DFT results

Formula; Space group; System; Theory; Remark; Average outward breathing displacement of the defect's nearest neighbours [Å]; Greatest distance moved by any host atom [Å]
Al2Ga4N5P; #156; neutral Ga vacancy defect (site 4 of 4), periodic cell with 36 atoms; PBE; -; 0.340; 0.569
Zn2Cd2S3Se; #156; neutral antisite S on the Se sublattice, periodic cell with 32 atoms; PBEsol; -; -0.080; 0.136
Zn3MgF8; #71; neutral F vacancy defect (site 2 of 3), periodic cell with 36 atoms; r2SCAN; -; -0.074; 0.090
SrBa5O6; #12; neutral O vacancy defect (next to 4 Ba and 2 Sr), periodic cell with 24 atoms; PBEsol; -; 0.102; 0.140
TiNb2MoN4; P-3m1; neutral Nb-on-Mo antisite, 32-atom cell; PBEsol; -; 0.014; 0.015
FeRuBi2O6; #146; neutral O vacancy defect (4-fold site), periodic cell with 30 atoms; PBE; "not the ground state; doubtful"; -0.167; 0.365
zinc-blende InP; F-43m; neutral P vacancy, 32-atom cell; PBEsol; -; -0.248; 0.248
Mg3La3TlGa2; P3; neutral La-on-Mg antisite, 27-atom cell; PBE; -; 0.069; 0.181